Computed values

compound	system	functional	remark	quadrupole coupling C_Q of ⁷¹Ga [MHz]
amorphous InGaZnO₄ with a low mass density of 5.24 g cm⁻³	Ga atom (bonded to 4 O; 3.46 Å from the defect) at an O vacancy holding two H (charge +2; as one H on metal and a hydroxyl; the missing O was bonded to 2 In and 2 Zn; nearest metals Zn at 1.9 Å, Zn at 2.0 Å, In at 2.3 Å, In at 2.7 Å and Ga at 3.5 Å)	LAK on r²SCAN geometries	such values missed their lab check; a learned potential made the glass	16.7